Simulation summary

Zn2SeTe (space group P-4m2) (+2% uniaxial deformation along [110]) was studied in PET-MAD-S 1.6+D3(BJ) (machine-learned potential), where its average volume per atom equals 25.2 Å^3/atom.
Within r²SCAN, MnSn2 (space group Fddd) (remark: not the ground state) is found to have a net magnetic moment μ of 1.14 μ_B/atom.
Al7As3PSb3 (space group P1) was studied in GGA-PBE, where its average volume per atom equals 25.7 Å^3/atom.
BaCaO2 (space group P-6m2) was studied in GGA-PBE, where its calculated band gap equals 2.62 eV.